First-principles data

[optB86b-vdW] Be(NO3)2 [I-42d]: net moment = 0.00 μB per atom
[r2SCAN+rVV10] AgLiNa2Te2 [Ibam]: net moment = 0.00 μB per atom
[rev-vdW-DF2] Mo4Nb3Pd [Im-3m]: net moment = 0.00 μB per atom
[r2SCAN meta-GGA] tetragonal SeTl: net moment = 0.00 μB per atom
[r2SCAN+rVV10] InSb2Se4Cl [C2/m]: net moment = 0.00 μB per atom
[r2SCAN meta-GGA] PdPtBe [P4/mmm]: net moment = 0.00 μB per atom
[HSE06 hybrid DFT] Nb3Sb2Se5 [I-43m]: net moment = 0.00 μB per atom
[r2SCAN+rVV10] F6LiNaRa2 [Fm-3m]: net moment = 0.00 μB per atom
[r2SCAN meta-GGA] CdGeY [I4/mmm]: net moment = 0.00 μB per atom
[r2SCAN meta-GGA] Cd3LiMgP3 [Cm]: net moment = 0.00 μB per atom
[r2SCAN+D4] CuLiS [Cmme]: net moment = 0.00 μB per atom
[r2SCAN meta-GGA] AgIP8 [P-1]: net moment = 0.00 μB per atom
[r2SCAN meta-GGA] RhSb2 [Pa-3]: net moment = 0.00 μB per atom
[DFT (PBEsol)] KMo3S3 [P63/m]: net moment = 0.00 μB per atom
[r2SCAN+rVV10] Li2MgH4 [I4/mmm]: net moment = 0.00 μB per atom
[r2SCAN+U] CrLi2O3 [Fddd]: net moment = 0.00 μB per atom
[DFT (PBEsol)] Pd3Te4Ti2 [Cm]: net moment = 0.00 μB per atom
[r2SCAN meta-GGA] Al2HfZn [P42/mmc]: net moment = 0.00 μB per atom
[r2SCAN meta-GGA] RhRuSnZr [F-43m]: net moment = 0.25 μB per atom
[r2SCAN meta-GGA] ThGeWO7 [R3m]: net moment = 0.00 μB per atom
[r2SCAN+D4] NbS3-I [P-1]: net moment = 0.00 μB per atom
[optB86b-vdW] SeTe2 [P3m1]: net moment = 0.00 μB per atom
[r2SCAN+rVV10] Se3Sn2Te [P-3m1]: net moment = 0.00 μB per atom
[r2SCAN+rVV10] BaO3Sb [Fm-3m]: net moment = 0.00 μB per atom
[r2SCAN meta-GGA] Mg3Ag2Sn3 [Imm2]: net moment = 0.00 μB per atom
[r2SCAN meta-GGA] CaCu2Ge2Na [P-3m1]: net moment = 0.00 μB per atom
[r2SCAN meta-GGA] CaFeH3 [Pm-3m]: net moment = 0.20 μB per atom
[r2SCAN meta-GGA] As2PRbZn4 [P4/mmm]: net moment = 0.00 μB per atom
[r2SCAN meta-GGA] Nb12SnGe2Te [Fm-3]: net moment = 0.07 μB per atom
[DFT (PBEsol)] CTc3U [Pm-3m]: net moment = 0.00 μB per atom
[r2SCAN+rVV10] Y2SnSbTe2 [P-4m2]: net moment = 0.00 μB per atom
[r2SCAN meta-GGA] As2CsPd2 [P4/mmm] (remark: the magnetic order is undecided): net moment = 0.00 μB per atom